1. a-InGaZnO4 obtained at a quenching rate of 3 K ps⁻¹, In atom (with a share of the trapped electrons; neighbours O at 2.09, 2.18, 2.24 and 2.26 Å; nearest metal Zn at 2.82 Å; 4.88 Å from the defect) at interstitial H (charge -1; as a hydroxyl; nearest metals Ga at 2.4 Å, Ga at 2.5 Å, Zn at 2.5 Å, Ga at 2.8 Å and In at 2.8 Å): r²SCAN (remark: a learned potential made the glass; the structure isn't a minimum in HSE06; metals trap two of the electrons, and in HSE06 such forms are almost never as stable as charge +1; includes a lasting rearrangement of the glass) s-electron gain inside the atomic sphere vs. the same atom with no defect 0.07